At the rev-vdW-DF2 on r2SCAN+rVV10 geometries level, one N2 molecule in HfSiO4 (amorphous) (at the minimum-energy site of one simulation cell, centre 3.1 Å from the closest atom of the guest-free glass, closest contact N···Hf = 2.71 Å) (remark: not checked against measurements; a learned potential made the glass; bonds of the glass change) shows a ΔE_sol (free gas → dissolved state, negative if exothermic) of -0.39 eV. According to r2SCAN+rVV10 on rescaled r2SCAN geometries, the bound vacancy–boron pair in Rh [Fm-3m] (B coordination: 5 Rh, incl. E_f(vacancy), B source: B2H6, H2 released) (remark: not checked against measurements) has an E_sol (no ZPE) of 1.16 eV and a solution energy including r2SCAN zero-point energy of 0.81 eV. According to PBEsol on r2SCAN geometries, aluminum interstitial in amorphous Sc2O3 (q = +1, midgap Fermi level, mean over the most stable site in each supercell) (remark: not checked against measurements; a learned potential made the glass; charge or spin leaves the guest in some cells; the glass settled further in some cells) has a dissolution energy relative to bulk Al of -1.44 eV and a solution energy relative to a free aluminum atom of -5.25 eV. At the r2SCAN on r2SCAN+rVV10 geometries level, one HCl molecule in amorphous SiO2 (at one cell's lowest site, centred 3.35 Å from the nearest atom of the undisturbed glass, closest contact H to O 2.17 Å) (remark: not checked against measurements; a learned potential made the glass) shows a ΔE_sol (free gas → dissolved state, negative if exothermic) of -0.19 eV. According to PBEsol on r2SCAN geometries, Mo substituting for Si in WSi2 [I4/mmm] (remark: not checked against measurements; may not be converged with the cell's size) has a solution energy of Mo relative to bulk Mo and bulk Si of 3.80 eV. According to PBE0-D3(BJ) on r2SCAN+rVV10 geometries, one H2 molecule in a-SiOₓ (x = 1.5, Si44O66 model) (at the minimum-energy site of one simulation cell, centre 2.98 Å from the closest atom of the guest-free glass, closest contact H···O = 2.61 Å) (remark: not checked against measurements; the glass is a bond-switching model) has a ΔE_sol (free gas → dissolved state, negative if exothermic) of -0.16 eV. According to PBEsol on r2SCAN geometries, Ni substituting for Ti in TiTaN2 [I41/amd] (chemically ordered alloy) (remark: not checked against measurements) has a solution energy of Ni relative to bulk Ni and bulk Ti of 3.90 eV. At the r²SCAN level, an extra In atom in amorphous SiO2 (charge 0, mean over cells' lowest sites) (remark: not checked against measurements; a learned potential made the glass) shows a dissolution energy relative to bulk In of 2.12 eV and a solution energy relative to a free indium atom of -0.27 eV. At the PBEsol on rescaled r2SCAN geometries level, Cl at a vacancy trap on the Al sublattice of CuAl2 [I4/mcm] (Cl coordinated by 4 Al and 2 Cu, vacancy formation energy included, Cl referenced to Cl2 gas and removed Al to elemental Al) (remark: not checked against measurements) shows an E_sol (no ZPE) of 1.08 eV and a solution energy including r2SCAN zero-point energy of 1.10 eV. According to optB86b-vdW on r2SCAN geometries, interstitial Al in ZrN [Fm-3m] (remark: not checked against measurements) has a dissolution energy of Al, referenced to bulk Al of 8.03 eV. According to r2SCAN+rVV10 on rescaled r2SCAN geometries, C trapped at a vacancy in Ru [P63/mmc] (C next to 5 Ru, including the vacancy's formation, C taken from CH4 with release of H2) (remark: not checked against measurements) has an E_sol (no ZPE) of 4.87 eV and a solution energy including r2SCAN zero-point energy of 4.30 eV. According to PBEsol on rescaled r2SCAN geometries, the H interstitial in NiSi [Pnma] (lowest-energy site, H referenced to gas-phase H2) (remark: not checked against measurements) has an E_sol (no ZPE) of 0.79 eV and a solution energy including r2SCAN zero-point energy of 0.82 eV. According to r2SCAN+rVV10 on r2SCAN geometries, an extra Mg atom in fluorosilicate glass (SiOF) with 7% F (defect charge 0, energetically preferred site of each cell, arithmetic mean over cells) (remark: not checked against measurements; the glass is a bond-switching model) has a dissolution energy relative to bulk Mg of 0.70 eV and a solution energy relative to a free magnesium atom of -1.12 eV. At the PBEsol on r2SCAN geometries level, Au substituting for C in TaC [Fm-3m] (remark: not checked against measurements) shows a solution energy of Au relative to bulk Au and diamond of 5.34 eV. At the r²SCAN level, Pd substituting for Ti in TiAl3 [I4/mmm] (remark: not checked against measurements) shows a solution energy of Pd relative to bulk Pd and bulk Ti of 0.46 eV. At the PBEsol on r2SCAN geometries level, W substituting for Ti in RuTi [Pm-3m] (remark: not checked against measurements) shows a solution energy of W relative to bulk W and bulk Ti of 1.75 eV. At the rev-vdW-DF2 on r2SCAN+rVV10 geometries level, one Ne atom in a-SiCN:H with 39 at.% H (modeled as Si36N22C28H54) (at the minimum-energy site of one simulation cell, centre 2.67 Å from the closest atom of the guest-free glass, closest contact Ne···H = 2.67 Å) (remark: not checked against measurements; the glass is a bond-switching model) shows a ΔE_sol (free gas → dissolved state, negative if exothermic) of -0.11 eV. At the RPBE on rescaled r2SCAN geometries level, S trapped at a vacancy of Al in NiAl [Pm-3m] (S next to 8 Ni and 6 Al, including the vacancy's formation, S taken from H2S with release of H2, removed Al referred to the pure element) (remark: not checked against measurements) shows an E_sol (no ZPE) of 2.85 eV and a solution energy including r2SCAN zero-point energy of 2.73 eV. According to PBEsol on r2SCAN geometries, an interstitial Y solute atom in organically modified silicate glass (SiCOH) with two methyl groups to every three Si (q = +2, midgap Fermi level, mean over the most stable site in each supercell) (remark: not checked against measurements; the glass is a bond-switching model) has a dissolution energy relative to bulk Y of 1.07 eV and a solution energy relative to a free yttrium atom of -3.55 eV. At the r²SCAN level, molybdenum interstitial in amorphous Pd80Si20 (inserted into the largest voids, then relaxed, average over sites) (remark: not checked against measurements; a learned potential made the glass) shows a dissolution energy relative to bulk Mo of 1.49 eV. According to rev-vdW-DF2 on r2SCAN+rVV10 geometries, one He atom in AlN (amorphous) (at the minimum-energy site of one simulation cell, centre 2.29 Å from the closest atom of the guest-free glass, closest contact He···Al = 2.34 Å) (remark: not checked against measurements; a learned potential made the glass) has a ΔE_sol (free gas → dissolved state, negative if exothermic) of 0.59 eV. At the r²SCAN level, the Cl interstitial in Ni3Al [Pm-3m] (minimum-energy position, CN = 6 (Cl–Ni), via dissociation of HCl into dissolved Cl and free H2) (remark: not checked against measurements; run without spin, though r2SCAN would give the crystal moments; the small cell strains the interstitial, raising its energy) shows an E_sol (no ZPE) of 5.09 eV and a ZPE-corrected solution energy of 5.11 eV. At the PBE0-D3(BJ) on r2SCAN+rVV10 geometries level, one CH4 molecule in SiO2 glass with six Si atoms per OH group (represented by Si36O75H6) (at the minimum-energy site of one simulation cell, centre 3.3 Å from the closest atom of the guest-free glass, closest contact H···O = 2.73 Å) (remark: not checked against measurements; the glass is a bond-switching model) shows a ΔE_sol (free gas → dissolved state, negative if exothermic) of -0.39 eV. According to PBEsol on r2SCAN geometries, Al substituting for N in Ta4N3 [I4/mmm] (ordered alloy, lowest-energy inequivalent site) (remark: not checked against measurements) has a heat of solution of aluminum (references: bulk Al, N2) of 7.95 eV. According to PBE0-D3(BJ) on r2SCAN+rVV10 geometries, one NO molecule in Si32P4O74 supercell representing PSG with Si/P = 8 (at the minimum-energy site of one simulation cell, centre 2.77 Å from the closest atom of the guest-free glass, closest contact N···O = 2.64 Å) (remark: not checked against measurements; the glass is a bond-switching model; the search can miss sites where the gas takes an electron or reacts) has a ΔE_sol (free gas → dissolved state, negative if exothermic) of -0.23 eV. According to r2SCAN+rVV10 on rescaled r2SCAN geometries, F at a vacancy trap on the Ti sublattice of TiSi2 [Cmcm] (F next to 1 Si, host Si displaced off the lattice sites, including the vacancy's formation, F taken from F2 gas, removed Ti referred to the pure element) (remark: not checked against measurements) has an E_sol (no ZPE) of 1.48 eV and a solution energy including r2SCAN zero-point energy of 1.51 eV. At the r²SCAN level, molybdenum interstitial in amorphous Ta50C25N25 (inserted into the largest voids, then relaxed, average over sites) (remark: not checked against measurements; a learned potential made the glass; the glass settled further at some sites) shows a dissolution energy relative to bulk Mo of 0.30 eV. At the HSE06 on r2SCAN geometries level, an extra Ca atom in organosilicate glass (SiCOH) with CH2 as a quarter of its bridges (q = +1, midgap Fermi level, mean over the most stable site in each supercell) (remark: not checked against measurements; the glass is a bond-switching model) shows a solution energy relative to a free calcium atom of -1.69 eV. At the optB86b-vdW on r2SCAN geometries level, the W interstitial in Mo2C [Pbcn] (remark: not checked against measurements; it pushes an atom of Mo off its site) shows a dissolution energy of W, referenced to bulk W of 5.81 eV. At the r²SCAN level, Ag substituting for Ta in Ta2N [P-31m] (remark: not checked against measurements) shows a solution energy of Ag relative to bulk Ag and bulk Ta of 3.38 eV. At the optB86b-vdW on r2SCAN geometries level, Co on Ti's site in Ti2N [P42/mnm] (remark: not checked against measurements) shows a solution energy of Co relative to bulk Co and bulk Ti of 2.37 eV. At the RPBE on r2SCAN geometries level, copper interstitial in amorphous TaN (inserted into the largest voids, then relaxed, average over sites) (remark: not checked against measurements; a learned potential made the glass) shows a dissolution energy relative to bulk Cu of 1.17 eV.